With HSE06, we obtain for an In vacancy in InAg2BS4 (I-4) (remark: further charges may be stable) an ε(-/+) − Ev of 0.97 eV, an Ec − ε(-/+) of 1.18 eV, an ε(3-/-) − Ev of 1.22 eV and an Ec − ε(3-/-) of 0.93 eV. Calculations on a S vacancy in ordered MgSe0.5S0.5 (P3m1) with HSE06 yield an ε(0/2+) − Ev of 2.16 eV and an Ec − ε(0/2+) of 1.69 eV.